Calculations on monoclinic Fe4Cr3(100) surface (space group No. 12) (4.1 Å film) with DFT-PBEsol (remark: doubtful) yield a calculated band gap Eg of 0.00 eV.
With DFT-PBEsol, we obtain for orthorhombic Ti3HfN2 (space group No. 38) a volume per atom of 12.8 A^3/atom.
With DFT-PBEsol, we obtain for Hg incorporated on the Al sublattice in tetragonal AlLaSrO4 (space group No. 107) (1 in 5) a substitutional energy of 10.14 eV.
With DFT-r2SCAN, we obtain for B incorporated on the N sublattice in tetragonal CaN2 (space group No. 139) (1 in 16) a cell parameter a of 3.607 Å, a cell parameter along the c axis of 6.019 Å, a mean dopant–nearest-neighbour distance of 1.293 Å and a relative change in mean atomic volume of 2.529 %.
Calculations on rhombohedral GaInTe2 (space group No. 166) with DFT-PBEsol yield a DOS near EF (about ±0.4 eV) of 0.399 states/eV per atom.
With DFT-PBEsol, we obtain for monoclinic Au4ZrLu (space group No. 12) (remark: doubtful: it includes the strain energy of another functional's geometry) an enthalpy of formation of -0.77 eV atom⁻¹.
With PBE+D3(BJ), we obtain for monoclinic BiSb3Se2Te4 (space group No. 6) a mean spacing of neighbouring layers of 9.755 Å.
With DFT-r2SCAN, we obtain for Zn2CdHg3Te6 (space group Cm) a volume per atom of 33.0 A^3/atom.
Calculations on monoclinic ZnCu2 (space group No. 12) with DFT-PBE yield a cell parameter a of 8.637 Å, a unit-cell parameter b of 2.644 Å, a cell parameter along the c axis of 7.366 Å, a calculated density of 8.350 g/cm3, an average nearest-neighbor distance ⟨dNN⟩ of 2.596 Å and a β angle of the conventional unit cell of 114.5 deg.
With DFT-r2SCAN, we obtain for rhombohedral SiC3(11-20) surface (space group No. 160) (5.6 Å film) an electron affinity of 4.67 eV.
Calculations on orthorhombic MoW(010) surface (space group No. 65) (13.5 Å film) with DFT-r2SCAN (remark: doubtful: it includes the strain energy of another functional's geometry) yield a surface formation energy of 3.22 J m-2.
With DFT-PBEsol, we obtain for neutral interstitial Ir in trigonal IrScAs (space group No. 157) (27-atom cell) a DOS near EF (about ±0.4 eV) of 0.443 states/eV per atom.
With DFT-PBEsol, we obtain for rhombohedral PtNi(11-20) surface (space group No. 166) (6.7 Å film) an E_vac − EF of 4.89 eV.
With DFT-PBE, we obtain for monoclinic Ga2S3(010) surface (space group No. 9) (6.6 Å film) an average nearest-neighbor distance ⟨dNN⟩ of 2.283 Å, a film thickness (nucleus to nucleus) of 5.080 Å and a minimum interatomic distance of 2.213 Å.
With DFT-PBE, we obtain for tetragonal Ni2SrAs2(101) surface (space group No. 139) (7.7 Å film) a surface formation energy of 0.67 J m-2.
Calculations on the (010) surface of MnFe2Co (space group Imm2) (6.0 Å film) with DFT-PBE yield an average nearest-neighbor distance ⟨dNN⟩ of 2.419 Å, a film thickness (nucleus to nucleus) of 4.325 Å and a minimum interatomic distance of 2.392 Å.